Computed values

## Sc4MoAl3 (I4/mmm, No. 139)
PET-OMat-S (machine-learned potential) results
formation energy: -0.3 eV/atom

## Ir3WO8 (Immm, No. 71)
TPSS results
remark: doubtful: it includes the strain energy of another functional's geometry
formation energy: -1.0 eV/atom